Calculated properties

Within PET-MAD-S 1.6 (machine-learned potential), the copper indium selenide CuInSe$_2$ (I$\bar{4}$2m) is found to have an energy of formation of -0.47 eV per atom. As measured, CuInSe2 (I-42d) has a formation enthalpy of -200 kJ/mol.
BaSb$_2$P (C2/m) was studied in GGA-PBEsol, where its energy of formation equals -0.52 eV per atom.
the Ta-Ni-Al compound TaNi$_2$Al$_3$ (P4/mmm) was studied in r²SCAN, where its energy of formation equals -0.56 eV per atom.
the Co-Ag-Cu compound Co$_3$Ag$_2$Cu$_2$ (R3m) was studied in GGA-PBEsol, where its energy of formation equals 0.25 eV per atom.
Within r2SCAN-L, the Ag-Al-Cd compound Ag$_{10}$AlCd (C2/m) (remark: doubtful: it includes the strain energy of another functional's geometry) is found to have an energy of formation of -0.02 eV per atom.
the Mo-Rh-Ga compound MoRh$_6$Ga (P4/mmm) was studied in PET-MAD-S 1.6 (machine-learned potential), where its energy of formation equals -0.33 eV per atom.
the Mo-Ni compound MoNi$_2$ (P6/mmm) was studied in GAM (remark: doubtful: it includes the strain energy of another functional's geometry), where its energy of formation equals 0.04 eV per atom.
Within SevenNet-l3i5 (machine-learned potential), the Ba-Ni-Cu compound Ba$_6$NiCu (P$\bar{3}$1c) is found to have an energy of formation of -0.04 eV per atom.